Computed values

monoclinic ZrO$_2$, N on the O site, charge +2, spin 1/2, on the O site with 3 Zr at a mean 2.09 Å, about C1 symmetry, nucleus: Zr with 6 O at 2.06 to 2.27 Å and 1 N at 2.26 Å, 2.26 Å from the atom with the most spin
functional: HSE
quadrupole interaction constant eQV_zz/h for zirconium-91: 21.1 MHz
η: 0.49
integrated spin magnetization in the atom's Voronoi volume: -0.005 electrons
local s-channel spin population (PAW-sphere projection): -0.002 electrons
N$_d$↑ − N$_d$↓ in the atom's PAW sphere: -0.005 electrons

monoclinic ordered Hf$_{0.5}$Zr$_{0.5}$O$_2$ [Pc], La on the Hf site, polar orthorhombic phase, Hf and Zr in alternate (001) planes, charge +2, spin 3/2, about C1 symmetry, nucleus: Zr with 7 O at 2.03 to 2.28 Å, 7.65 Å from the atom with the most spin
functional: r2SCAN on HSE06 geometries
remark: a lower, rearranged state exists; the defect's images may have set the spin's place
quadrupole interaction constant eQV_zz/h for zirconium-91: 22.6 MHz
integrated spin magnetization in the atom's Voronoi volume: 0.007 electrons